DFT results

## the reaction N2H4* → 2 NH2* on Ir(211) precovered with 12.8 F per nm², 1.09 nm² cell
harmonic transition-state theory on optB88-vdW//rev-vdW-DF2 results
remark: the same calculation in rev-vdW-DF2 missed its lab check on clean surfaces' barriers; the layer rearranges into a higher form than its reference, and a lower one may exist; any barrier to entering the layer is left out
common logarithm of the reaction probability per surface collision from the gas phase at 300 °C, layer blocking not included: 0.0